Simulation summary

| Compound | Symmetry | Functional | Remark | λ | Transport e-ph coupling strength in the a direction, λtr,a | Transport e-ph coupling strength in the b direction, λtr,b | Transport EPC constant λtr (c axis) | Logarithmic mean phonon energy, ω_log [meV] |
|---|---|---|---|---|---|---|---|---|
| lutetium aluminum silicide LuAlSi | Cmcm | r²SCAN + spin-orbit coupling | not checked against measurements | 0.273 | 0.282 | 0.275 | 0.258 | 21.0 |